DFT (PBEsol) predicts that LaSiAl3 (I4mm) (on the lattice of LaGaAl3) has a 300 K lattice-scattering resistivity in the basal plane of 31.57 μΩ·cm, a 300 K lattice-scattering resistivity along c of 21.91 μΩ·cm, a λep of 0.623 and an electron mean free path λ (300 K) of 6.218 nm.
r2SCAN meta-GGA predicts that ScMg2Sb (P4/mmm) has a 300 K lattice-scattering resistivity in the basal plane of 17.44 μΩ·cm, a 300 K lattice-scattering resistivity along c of 20.35 μΩ·cm, a λep of 0.382 and an electron mean free path λ (300 K) of 7.115 nm.
r2SCAN meta-GGA gives TaZnAl2 (P4/mmm) a 300 K lattice-scattering resistivity in the basal plane of 13.07 μΩ·cm, a 300 K lattice-scattering resistivity along c of 12.12 μΩ·cm, a λep of 0.408 and an electron mean free path λ (300 K) of 9.231 nm.
r2SCAN meta-GGA gives BaAuZnIn (R3m) a 300 K lattice-scattering resistivity in the basal plane of 48.41 μΩ·cm, a 300 K lattice-scattering resistivity along c of 158.5 μΩ·cm, a λep of 1.026 and an electron mean free path λ (300 K) of 3.647 nm.